DFT results

With the study of adsorption in BEEF-vdW (on RPBE's structures), we obtain for the (101) surface of anatase TiO2 (I41/amd) (slab: large) a standard deviation σ_BEEF of the binding energy of adsorbed H₂O of 0.24 eV, a standard deviation σ_BEEF of the binding energy of adsorbed NH₃ of 0.23 eV and a BEEF-vdW error estimate for the adsorption energy of H₂O relative to that of NH₃ of 0.03 eV.